When NiAs-type MgSe [P63/mmc] (-1.5% biaxial strain in the (0001) plane) is calculated with PBEsol (remark: without LO-TO splitting), the top optical phonon is 373 cm-1.
We ran PET-OMAD-S (machine-learned potential) on GaInTe [P3m1, No. 156] (remark: without LO-TO splitting) and found that its top optical phonon is 135 cm-1.
We ran PBEsol on AlCaPt [P4/nmm, No. 129] (remark: without LO-TO splitting) and found that its top optical phonon is 321 cm-1.
When SrMgC2O6 [R-3] (+2% biaxial strain in the (0001) plane, other dimensions held) is calculated with r2SCAN+D3(BJ) (remark: without LO-TO splitting), the top optical phonon is 1434 cm-1.
When B$_5$N$_4$Sb [I$\bar{4}$, No. 82] is calculated with PET-OMAD-S (machine-learned potential) (remark: without LO-TO splitting), the top optical phonon is 998 cm-1.
We ran PBEsol on calcium hexafluorosilicate [Fm$\bar{3}$m, No. 225] (cell parameters taken from CaTiF$_6$) (remark: without LO-TO splitting) and found that its top optical phonon is 643 cm-1.
When MnZnSi [P4/nmm] is calculated with SevenNet-0 (machine-learned potential) (remark: not the ground state; without LO-TO splitting), the top optical phonon is 357 cm-1.
When Cu2ZnGeSe4 [I-4] is calculated with LDA (remark: without LO-TO splitting), the top optical phonon is 256 cm-1.
When Au$_4$Nb [I4/m, No. 87] (uniaxial strain ε = -2.4% along [001]) is calculated with PBEsol (remark: without LO-TO splitting), the top optical phonon is 167 cm-1.
When nickel germanide [P2$_1$3, No. 198] is calculated with vdW-DF-cx (remark: without LO-TO splitting), the top optical phonon is 259 cm-1.
We ran PET-OMat-S (machine-learned potential) on C$_4$SiTaV$_2$ [P3m1, No. 156] (+2% biaxial (10$\bar{1}$0) strain at constant perpendicular cell length) (remark: without LO-TO splitting) and found that its top optical phonon is 686 cm-1.
When Cs2TiSe3 [Cmcm] is calculated with PET-MAD-S 1.6 (machine-learned potential) (remark: without LO-TO splitting), the top optical phonon is 349 cm-1.
When Mg2YRu2 [I4/mmm] is calculated with PBEsol (remark: without LO-TO splitting), the top optical phonon is 334 cm-1.
We ran optB88-vdW on WRu3Al2 [P4/mmm] (remark: without LO-TO splitting) and found that its top optical phonon is 347 cm-1.
We ran HSE06 on orthorhombic Rb2TlKH4 [Cmmm] (on the lattice of CsRb2KH4) (remark: without LO-TO splitting) and found that its top optical phonon is 715 cm-1.
We ran vdW-DF3-opt2 on Cl$_6$Cs$_2$IrTl [Fm$\bar{3}$m, No. 225] (remark: without LO-TO splitting) and found that its top optical phonon is 328 cm-1.
We ran CHGNet 0.3.0 (machine-learned potential) on Pt$_5$W [P$\bar{6}$2m, No. 189] (remark: without LO-TO splitting) and found that its top optical phonon is 139 cm-1.
We ran PET-OMat-S (machine-learned potential) on GaRb$_2$Se$_6$Tl [Cm, No. 8] (cell parameters taken from K$_2$TlGaSe$_6$) (remark: without LO-TO splitting) and found that its top optical phonon is 197 cm-1.
We ran HSE06 on PSc$_2$Se [P6$_3$/mmc, No. 194] (remark: without LO-TO splitting) and found that its top optical phonon is 373 cm-1.
When Ba$_6$S$_5$Te [C2/m, No. 12] (shear strain of +6.75% between the [001] and [010] directions) is calculated with PBEsol (remark: without LO-TO splitting), the top optical phonon is 220 cm-1.
When Br$_6$IrLiRb$_2$ [P$\bar{3}$m1, No. 164] (cell parameters taken from Cs$_2$LiIrBr$_6$) is calculated with r2SCAN (remark: without LO-TO splitting), the top optical phonon is 266 cm-1.
We ran PBEsol on Al$_8$Ge [I4/mmm, No. 139] (remark: without LO-TO splitting) and found that its top optical phonon is 285 cm-1.
We ran PBEsol on Hg3NBr3 [Pm] (remark: without LO-TO splitting) and found that its top optical phonon is 516 cm-1.
When Ca$_2$InPd$_3$ [R$\bar{3}$m, No. 166] is calculated with HSE06 (remark: without LO-TO splitting), the top optical phonon is 231 cm-1.
When PtS$_2$Se$_2$Zr [P3m1, No. 156] (cell parameters taken from TiPtS$_2$Se$_2$) is calculated with rVV10 (remark: without LO-TO splitting), the top optical phonon is 328 cm-1.
When CdCl$_3$ISr [R3m, No. 160] is calculated with PET-OMat-S (machine-learned potential) (remark: doubtful: it relaxed to a cell whose proportions differ from the given one's by over 8%; without LO-TO splitting), the top optical phonon is 214 cm-1.
We ran r2SCAN+D3(BJ) on PI3 [P-1] (remark: without LO-TO splitting) and found that its top optical phonon is 315 cm-1.
When F$_4$LiRh [Cmmm, No. 65] (uniaxial strain ε = +1.2% along [010]) is calculated with PBEsol (remark: without LO-TO splitting), the top optical phonon is 561 cm-1.
When AgCuO$_2$ [Pmmm, No. 47] is calculated with PBEsol (remark: without LO-TO splitting), the top optical phonon is 537 cm-1.
When Zr2AlSiGe [Imm2] is calculated with HSE06 (remark: without LO-TO splitting), the top optical phonon is 418 cm-1.
When Mg2SeCl2 [P-3m1] is calculated with PET-OMAD-S+D3(BJ) (machine-learned potential) (remark: without LO-TO splitting), the top optical phonon is 366 cm-1.
We ran HSE06 on AuF$_6$Gd [R$\bar{3}$, No. 148] (remark: doubtful: the cells may be in different spin or electronic states, so their differences needn't come from the stated change; without LO-TO splitting) and found that its top optical phonon is 587 cm-1.